| formula | space group | case | functional | remark | result |
|---|---|---|---|---|---|
| Ti4GeC2S | P-6m2 | - | rev-vdW-DF2 | - | density of states within about 0.2 eV of the Fermi energy 0.402 states/eV per atom |
| double antiperovskite Na6OSI2 | - | - | PBEsol+D3(BJ) | - | ΔEf -1.56 eV/atom |
| barium yttrium lutetium oxide Ba4Y3LuO10 | Cm | - | MACE-MPA-0 (machine-learned potential) | - | isotropic aggregate VS 2.626 km s⁻¹; θD from elastic constants 327.4 K |
| ordered In0.25Ga0.75P | P-43m | cell parameters taken from InGa3As4 | SG4 | without LO-TO splitting | ω_max(Γ) 313 cm⁻¹ |
| TiCu3 | Fm-3m | - | MACE-MPA-0 (machine-learned potential) | - | VRH shear modulus G 35.00 GPa; aggregate Young's modulus Y (VRH) 97.06 GPa; elastic stiffness coefficient c11 148.8 GPa; elastic stiffness coefficient c12 139.7 GPa; elastic stiffness coefficient c44 95.96 GPa; Poisson's ratio from the Hill-averaged bulk and shear moduli 0.387 |
| zinc molybdenum nitride ZnMoN2 | P63/mmc | (10-10) biaxial strain, ε = -1.5% | LDA | - | calculated direct band gap 1.657 eV |
| potassium calcium lead bromide K2CaPbBr6 | R3 | - | PET-OMAD-S (machine-learned potential) | without LO-TO splitting | ω_max(Γ) 179 cm⁻¹ |
| PtSeTe | C2/m | - | r²SCAN+SOC | - | density of states within about 0.2 eV of the Fermi energy 0.344 states/eV per atom |
| copper nickel silicide CuNi2Si | P4/mmm | - | GGA-PBEsol | - | compression modulus 218 GPa |
| strontium niobium oxide Sr2NbO4 | I4/mmm | +2% uniaxial deformation along [110] | r²SCAN | - | calculated bandgap 0.00 eV |
| Al5As2Sb3 | I-4m2 | -1% biaxial strain in the (001) plane | r²SCAN | - | wavenumber of the lowest-lying optical phonon at the Brillouin zone centre (negative if imaginary) 56.89 cm⁻¹; average lattice thermal conductivity at 300 K 38.66 W/(m K); 300 K lattice thermal conductivity (LTC) transverse to the c axis 44.53 W/(m K); κl,avg (300 K, no isotope scattering) 39.58 W/(m K) |
| Rb6OTe2 | P-3m1 | cell parameters taken from Cs6OTe2 | PBEsol+D4 | without LO-TO splitting | ω_max(Γ) 238 cm⁻¹ |